DFT results

According to DFT (LDA), Zr3Ti3MnCo2Pd3 in Cmm2 (remark: doubtful: it includes the strain energy of another functional's geometry) has an energy relative to the composition-weighted average of ZrTiCoPd and ZrTiMnPd in their P4mm forms of 5.67 meV per atom.